{"compound": "AlSi2O5F", "space_group": "P-1", "method": "r2SCAN+rVV10", "density [g/cm³]": 2.96, "energy above competing phases [meV/atom]": 28, "cohesive energy [eV/atom]": 6.39}
{"compound": "Zr3Ta6C8", "space_group": "P-31m", "system": "spin-unpolarized", "method": "DFT-r2SCAN", "density [g/cm³]": 11.52, "cohesive energy [eV/atom]": 8.25, "states at Fermi level [per eV per atom]": 0.174}
{"compound": "TiVMnFe", "space_group": "F-43m", "system": "spin-unpolarized", "method": "DFT-r2SCAN", "density [g/cm³]": 7.18, "cohesive energy [eV/atom]": 4.45, "states at Fermi level [per eV per atom]": 0.234}
{"compound": "HfPd", "space_group": "Pm-3m", "method": "DFT-r2SCAN", "density [g/cm³]": 13.06, "energy above competing phases [meV/atom]": 87, "cohesive energy [eV/atom]": 5.83, "states at Fermi level [per eV per atom]": 0.83}